First-principles data

formula; space group; case; method; surface energy [J/m2]
ScAl(BO3)2; R-3; (10-14) surface; r2SCAN; 1.0